{"compound": "Hf3As2", "space_group": "Pnma", "system": "r2SCAN structure, axes b < c < a", "method": "LAK", "product ρλ of resistivity and mean free path (constant mean free path, along a) [×10⁻¹⁶ Ω m²]": 34.7, "product ρλ of resistivity and mean free path (constant mean free path, along b) [×10⁻¹⁶ Ω m²]": 35.0, "product ρλ of resistivity and mean free path (constant mean free path, along c) [×10⁻¹⁶ Ω m²]": 28.6, "product ρλ of resistivity and mean free path (constant mean free path, from the conductivity's mean over directions) [×10⁻¹⁶ Ω m²]": 32.5}
{"compound": "amorphous SiO2 with 4.1 OH/nm²", "system": "reaction O-H* + HfCl4 → O-HfCl3* + HCl at a full inhibitor layer of (dimethylamino)trimethylsilane (bound by SiMe3(NMe2) + H* → SiC3H9* + C2H7N; 2.8 per nm²), less one molecule per cell,, 1.45 nm² cell", "method": "HSE06-D3(BJ)//r2SCAN+rVV10", "remark": "not checked against measurements; one patch of a glass that a learned potential made; the slab has a lower form", "transition-state energy (relative to the separated reactants) [eV]": -0.25, "activation barrier (from the adsorbed state) [eV]": 0.71, "shift of the transition-state energy by the inhibitor (inhibited less uninhibited surface, each at its best site) [eV]": 0.48, "reaction energy (from the separated reactants to the adsorbed products) [eV]": -0.56, "reaction energy (from the separated reactants to the separated products) [eV]": -0.14}